First-principles data

Formula	Symmetry	Functional	Excess of the least direct gap over the band gap by DD-r2SCANH [eV]
monoclinic Cs2CdBr6	P2/m	DD-r²SCANH with spin-orbit coupling	0.32
YScO2Te	Cmcm	DD-r²SCANH with spin-orbit coupling	0.29
rhombohedral Ba2CuO2Br	R-3m	DD-r²SCANH with spin-orbit coupling	0.00
cubic Cs2PdF6	Fm-3m	DD-r²SCANH with spin-orbit coupling	0.11